Simulation summary

r2SCAN run on tetragonal LaPdCuGe2 [P4/nmm] finished: main component Vzz of the EFG tensor at La = 6.31 ×10²¹ V/m², asymmetry parameter of the electric field gradient at La = 0.00, magnitude of CQ(La) = 31.4 MHz, highest La NQR frequency = 6.74 MHz, main component Vzz of the EFG tensor at Pd = -2.13 ×10²¹ V/m², asymmetry parameter of the electric field gradient at Pd = 0.00